When In2AlCo6Zr3 (space group #71) is calculated with PET-OMat-S (machine-learned potential), the G_Hill is 76.13 GPa, the Young's modulus (Voigt–Reuss–Hill average) is 193.9 GPa, the highest Gamma-point phonon wavenumber of the calculated cell is 293.2 cm⁻¹, the enthalpy of mixing ΔH_mix from the Fm-3m end members ZrCo2Al and ZrCo2In is 1.472 meV/atom, the ν_VRH is 0.274 and the longitudinal wave velocity of the polycrystalline aggregate is 5.467 km s⁻¹.

When TaZnN2 (space group #141) is calculated with PET-MAD-S 1.6 (machine-learned potential), the G_Hill is 142.7 GPa, the Young's modulus (Voigt–Reuss–Hill average) is 365.2 GPa, the elastic stiffness coefficient c11 is 582.0 GPa, the elastic stiffness coefficient c12 is 254.1 GPa, the elastic stiffness coefficient c13 is 129.5 GPa and the elastic stiffness coefficient c33 is 387.3 GPa.

When In2IBr (space group C2/m) is calculated with DFT (PBEsol), the G_Hill is 6.61 GPa, the Young's modulus (Voigt–Reuss–Hill average) is 17.48 GPa, the ν_VRH is 0.322, the longitudinal wave velocity of the polycrystalline aggregate is 2.295 km s⁻¹, the aggregate shear-wave velocity VS is 1.177 km s⁻¹ and the elastic-constant Debye temperature TD is 116.8 K.

We ran DFT (PBEsol) on AuCa2O2Cl (space group #166) and found that its G_Hill is 22.53 GPa, its Young's modulus (Voigt–Reuss–Hill average) is 60.64 GPa, its elastic stiffness coefficient c11 is 101.0 GPa, its elastic stiffness coefficient c12 is 54.18 GPa and its elastic stiffness coefficient c13 is 40.98 GPa.

When Al3Ti2 (space group #83) is calculated with EAM (force field), the G_Hill is 20.79 GPa, the Young's modulus (Voigt–Reuss–Hill average) is 54.92 GPa, the elastic stiffness coefficient c11 is 87.93 GPa, the elastic stiffness coefficient c12 is 45.11 GPa, the elastic stiffness coefficient c13 is 39.45 GPa and the elastic stiffness coefficient c33 is 54.09 GPa.

We ran MACE-MPA-0 (machine-learned potential) on NiZrHfSi3 (space group #38) and found that its G_Hill is 58.76 GPa, its Young's modulus (Voigt–Reuss–Hill average) is 152.3 GPa, its ν_VRH is 0.296, its longitudinal wave velocity of the polycrystalline aggregate is 5.359 km s⁻¹, its aggregate shear-wave velocity VS is 2.884 km s⁻¹ and its elastic-constant Debye temperature TD is 379.1 K.

We ran DFT (PBEsol) on SnPb4S5 (space group #12) and found that its G_Hill is 33.19 GPa, its Young's modulus (Voigt–Reuss–Hill average) is 83.94 GPa, its ν_VRH is 0.264, its longitudinal wave velocity of the polycrystalline aggregate is 3.776 km s⁻¹, its aggregate shear-wave velocity VS is 2.137 km s⁻¹ and its elastic-constant Debye temperature TD is 241.0 K.

When Ga3Ag2 (space group #164) is calculated with MACE-MPA-0 (machine-learned potential), the G_Hill is 4.88 GPa, the Young's modulus (Voigt–Reuss–Hill average) is 14.25 GPa, the elastic stiffness coefficient c11 is 66.55 GPa, the elastic stiffness coefficient c12 is 55.30 GPa, the elastic stiffness coefficient c13 is 51.14 GPa and the elastic stiffness coefficient c33 is 74.33 GPa.

When In5PBi2Sb2 (space group #160) is calculated with MACE-MPA-0 (machine-learned potential), the G_Hill is 13.11 GPa, the Young's modulus (Voigt–Reuss–Hill average) is 35.46 GPa, the elastic stiffness coefficient c11 is 60.80 GPa, the elastic stiffness coefficient c12 is 31.17 GPa, the elastic stiffness coefficient c13 is 26.71 GPa and the elastic stiffness coefficient c33 is 70.71 GPa.

We ran PET-OMat-S (machine-learned potential) on Nb5TaN3 (space group #8) and found that its G_Hill is 103.2 GPa, its Young's modulus (Voigt–Reuss–Hill average) is 271.6 GPa, its ν_VRH is 0.315, its longitudinal wave velocity of the polycrystalline aggregate is 6.438 km s⁻¹, its aggregate shear-wave velocity VS is 3.344 km s⁻¹ and its elastic-constant Debye temperature TD is 465.2 K.

We ran PET-OMat-S (machine-learned potential) on PtCuCa2N (space group #123) and found that its G_Hill is 44.65 GPa, its Young's modulus (Voigt–Reuss–Hill average) is 113.1 GPa, its elastic stiffness coefficient c11 is 137.7 GPa, its elastic stiffness coefficient c12 is 36.64 GPa, its elastic stiffness coefficient c13 is 42.53 GPa and its elastic stiffness coefficient c33 is 225.5 GPa.

We ran vdW-DF2 on ordered Cd0.75Zn0.25Se0.5Te0.5 (space group #156) and found that its G_Hill is 12.69 GPa, its Young's modulus (Voigt–Reuss–Hill average) is 33.86 GPa, its elastic stiffness coefficient c11 is 51.31 GPa, its elastic stiffness coefficient c12 is 27.90 GPa, its elastic stiffness coefficient c13 is 21.37 GPa and its elastic stiffness coefficient c33 is 63.54 GPa.